First-principles data

Crystal, System, Method, Remark, "pre-reaction coadsorption energy of both molecules, negative when bound [eV]"
amorphous SiO2 with an OH coverage of 4.1 nm⁻², "etch step (*O)2SiF2 + HF(g) + NH3(g) → (*O)SiF3 + *OH + NH3(g) (HF breaking the Si-O back bond, with NH3 as the proton's relay), initial Si site coordination: 2 F at 1.58/1.58 Å + 2 O at 1.59/1.61 Å, A_cell = 1.45 nm²", ωB97M-V//r²SCAN+rVV10 with a CCSD(T) cluster correction, "not checked against measurements; a proton is already shared or passed in the adsorbed state; one patch of a glass that a learned potential made; one site of one small amorphous model; the reference surface relaxed to a lower form; the surface is metastable, as it has a lower form", -1.32